Computed values

Task: estimate the DD-r2SCAN result for the silicon–arsenic complex (Si_{i}–As_{Si}) in elemental silicon (total spin moment of 0 μB in the +3 charge state and 1 μB in the +2 charge state) (remark: one charge is never the lowest (negative U); the pair isn't bound at some charges; such values missed their lab check).
Answer: relaxation energy (charge +3, from the geometry of charge +2) 0.36 eV, Huang Rhys factor (charge +3, from the geometry of charge +2) 18, effective phonon energy (charge +3, along the +3/+2 configuration coordinate) 21 meV, relaxation energy (charge +2, from the geometry of charge +3) 0.26 eV, Huang Rhys factor (charge +2, from the geometry of charge +3) 12 and effective phonon energy (charge +2, along the +3/+2 configuration coordinate) 21 meV

Task: estimate the DD-r2SCAN result for the vacancy–arsenic complex (V_{Si}–As_{Si}) in 4H-carborundum (hexagonal and quasi-cubic Si sites, net spin 2 μB at charge +1 and 3 μB at charge 0, metastable configuration at charge +1) (remark: the same atoms are lower as another defect; may be a broken-symmetry spin state; the spin is unsure; such values missed their lab check).
Answer: relaxation energy (charge +1, from the geometry of charge 0) 0.30 eV, Huang Rhys factor (charge +1, from the geometry of charge 0) 5.3, effective phonon energy (charge +1, along the +1/0 configuration coordinate) 47 meV, relaxation energy (charge 0, from the geometry of charge +1) 0.27 eV, Huang Rhys factor (charge 0, from the geometry of charge +1) 5.0 and effective phonon energy (charge 0, along the +1/0 configuration coordinate) 44 meV

Q: What does HSE06 give for a carbon atom occupying an oxygen lattice site (C_{O}) in ordered Hf0.5Zr0.5O2 in Pc (on the O sublattice with 2 Hf and 2 Zr neighbours, average bond length 2.19 Å, total magnetization 0 μB for q = +2 and 1 μB for q = +1, in a metastable structure at q = +1) (remark: it has rearranged away from the named sites; one charge is never the lowest (negative U); such values missed their lab check)?
A: The relaxation energy (charge +2, from the geometry of charge +1) is 1.09 eV, the Huang Rhys factor (charge +2, from the geometry of charge +1) is 36, the effective phonon energy (charge +2, along the +2/+1 configuration coordinate) is 25 meV, the relaxation energy (charge +1, from the geometry of charge +2) is 1.00 eV, the Huang Rhys factor (charge +1, from the geometry of charge +2) is 31 and the effective phonon energy (charge +1, along the +2/+1 configuration coordinate) is 26 meV.

Q: What does r2SCAN give for a rhenium atom occupying an indium lattice site (Re_{In}) in bixbyite diindium trioxide in Ia-3 (In sublattice position coordinated by 6 O atoms, mean separation 2.18 Å, total spin magnetization 2 μB (charge state +2), 3 μB (charge state +1), metastable state of the +2 defect) (remark: from an extrapolated curve; such values missed their lab check)?
A: The relaxation energy (charge +1, from the geometry of charge +2) is 0.78 eV and the Huang Rhys factor (charge +1, from the geometry of charge +2) is 16.

Task: estimate the r2SCAN result for the vacancy–carbon complex (V_{O}–C_{O}) in m-hafnium(IV) oxide (on O bonded to 4 Hf at 2.20 Å on average and O bonded to 3 Hf at 2.08 Å on average, magnetization 1 μB per cell at charge -1 and 0 μB per cell at charge -2, not the lowest-energy form at charge -2) (remark: such values missed their lab check).
Answer: relaxation energy (charge -1, from the geometry of charge -2) 0.92 eV, Huang Rhys factor (charge -1, from the geometry of charge -2) 31, effective phonon energy (charge -1, along the -1/-2 configuration coordinate) 23 meV, relaxation energy (charge -2, from the geometry of charge -1) 0.81 eV, Huang Rhys factor (charge -2, from the geometry of charge -1) 28 and effective phonon energy (charge -2, along the -1/-2 configuration coordinate) 22 meV

Q: What does HSE06 give for a titanium atom occupying a zinc lattice site (Ti_{Zn}) in zinc-blende ZnS in F-43m (total spin moment of 0 μB in the +2 charge state and 1 μB in the +1 charge state) (remark: such values missed their lab check)?
A: The relaxation energy (charge +2, from the geometry of charge +1) is 0.48 eV, the Huang Rhys factor (charge +2, from the geometry of charge +1) is 15, the effective phonon energy (charge +2, along the +2/+1 configuration coordinate) is 30 meV, the relaxation energy (charge +1, from the geometry of charge +2) is 0.50 eV, the Huang Rhys factor (charge +1, from the geometry of charge +2) is 16 and the effective phonon energy (charge +1, along the +2/+1 configuration coordinate) is 30 meV.

Q: What does DD-r2SCAN give for a tantalum atom occupying an aluminum lattice site (Ta_{Al}) in corundum (aluminum(III) oxide) (total spin moment of 3 μB in the -1 charge state and 2 μB in the -2 charge state) (remark: such values missed their lab check)?
A: The relaxation energy (charge -1, from the geometry of charge -2) is 2.48 eV.

Q: What does HISS give for the hydrogen–nitrogen complex (H_{i}–N_{O}) in quartz (silicon(IV) oxide) in P3221 (total spin moment of 1 μB in the +1 charge state and 0 μB in the 0 charge state) (remark: such values missed their lab check)?
A: The relaxation energy (charge +1, from the geometry of charge 0) is 1.43 eV, the Huang Rhys factor (charge +1, from the geometry of charge 0) is 26, the effective phonon energy (charge +1, along the +1/0 configuration coordinate) is 47 meV, the relaxation energy (charge 0, from the geometry of charge +1) is 1.52 eV, the Huang Rhys factor (charge 0, from the geometry of charge +1) is 25 and the effective phonon energy (charge 0, along the +1/0 configuration coordinate) is 53 meV.

Task: estimate the HSE06 result for an indium self-interstitial (In_{i}) in indium monophosphide (total spin moment of 1 μB in the +2 charge state and 0 μB in the +1 charge state) (remark: such values missed their lab check).
Answer: relaxation energy (charge +2, from the geometry of charge +1) 0.21 eV, Huang Rhys factor (charge +2, from the geometry of charge +1) 8.4, effective phonon energy (charge +2, along the +2/+1 configuration coordinate) 23 meV, relaxation energy (charge +1, from the geometry of charge +2) 0.18 eV, Huang Rhys factor (charge +1, from the geometry of charge +2) 7.5 and effective phonon energy (charge +1, along the +2/+1 configuration coordinate) 23 meV

Q: What does DD-r2SCAN give for Ca on Ga's site next to P on N's site in wurtzite GaN in P63mc (net spin 1 μB at charge 0 and 0 μB at charge -1) (remark: the pair isn't bound at some charges; such values missed their lab check)?
A: The relaxation energy (charge 0, from the geometry of charge -1) is 0.53 eV, the Huang Rhys factor (charge 0, from the geometry of charge -1) is 16, the effective phonon energy (charge 0, along the 0/-1 configuration coordinate) is 27 meV, the relaxation energy (charge -1, from the geometry of charge 0) is 0.58 eV, the Huang Rhys factor (charge -1, from the geometry of charge 0) is 18 and the effective phonon energy (charge -1, along the 0/-1 configuration coordinate) is 27 meV.

Task: estimate the r2SCAN result for the vacancy–selenium complex (V_{As}–Se_{As}) in gallium monoarsenide (total spin moment of 0 μB in the +2 charge state and 1 μB in the +1 charge state) (remark: one charge is never the lowest (negative U); the pair isn't bound at some charges; such values missed their lab check).
Answer: relaxation energy (charge +2, from the geometry of charge +1) 0.51 eV and relaxation energy (charge +1, from the geometry of charge +2) 0.52 eV

Q: What does DD-r2SCAN give for a hydrogen interstitial defect (H_{i}) in zinc monoselenide (total spin moment of 0 μB in the +1 charge state and 1 μB in the 0 charge state) (remark: a lower electronic state was found; one charge is never the lowest (negative U); such values missed their lab check)?
A: The relaxation energy (charge +1, from the geometry of charge 0) is 2.85 eV.